Computed values

MoTe2 monolayer contacted by Au(100) by r2SCAN+rVV10 → ideal work of separation (unrelaxed) 0.828 J/m2, interlayer distance 2.77 Å, work function Φ of the contact 5.18 eV, shift of the vacuum level caused by the 2D overlayer -0.826 eV
Sr2Ta2O7(010) on an InGaAs2(100) [zincblende (110)] substrate by r2SCAN+rVV10 → work of separation per unit area 0.759 J/m2, smallest cross-interface atomic separation 2.35 Å, interfacial dipole -1.32 eV
Ar(110)/SrF2(110) heterojunction, lattice match 3 by r2SCAN+rVV10 with HSE06 band edges → valence band offset of Ar with respect to SrF2 -2.39 eV, conduction band offset of Ar with respect to SrF2 -1.05 eV
HfSiO4(100)/CuInSe2(101) heterojunction by r2SCAN+rVV10 with HSE06 band edges → valence band offset of HfSiO4 with respect to CuInSe2 -3.62 eV, conduction band offset of HfSiO4 with respect to CuInSe2 2.93 eV
F-43m ZnS(110) on Pm-3m Ca3SnO(110) by r2SCAN+rVV10 → work of separation per unit area 1.47 J/m2, smallest cross-interface atomic separation 2.64 Å, interfacial dipole 2.57 eV
Fm-3m TiC(100) on Pm-3m NiAl(110) by r2SCAN+rVV10 → work of separation per unit area 2.47 J/m2, smallest cross-interface atomic separation 1.96 Å, work function difference (TiC minus NiAl) -0.276 eV
P-1 In4Sn3O12(01-1) on R-3m B6P(10-11) by r2SCAN+rVV10 → smallest cross-interface atomic separation 1.40 Å, interfacial dipole -0.797 eV
MoS2 monolayer contacted by HfN(100) by r2SCAN+rVV10 → ideal work of separation (unrelaxed) 1.51 J/m2, interlayer distance 2.77 Å, work function Φ of the contact 2.25 eV, shift of the vacuum level caused by the 2D overlayer 2.33 eV
FePt(100) on a WC(10-10) substrate by r2SCAN+rVV10 → work of separation per unit area 4.40 J/m2, smallest cross-interface atomic separation 1.99 Å, work function difference (FePt minus WC) -0.899 eV
Ca2AsI(0001) with a Ti2O(0001) overlayer by r2SCAN+rVV10 with HSE06 band edges (remark: this method failed a lab check: a barrier's change between two metals on one substrate) → n-type SBH 1.11 eV, p-type SBH 0.994 eV
Fm-3m Pt(100) on C2/m In2Si2O7(110) by r2SCAN+rVV10 with HSE06 band edges (remark: this method failed a lab check: a barrier's change between two metals on one substrate) → n-type SBH 1.39 eV, p-type SBH 3.39 eV
TlErS2(0001) on a hexagonal CdSe(11-20) substrate by r2SCAN+rVV10 → work of separation per unit area 0.334 J/m2, smallest cross-interface atomic separation 3.03 Å, interfacial dipole -0.783 eV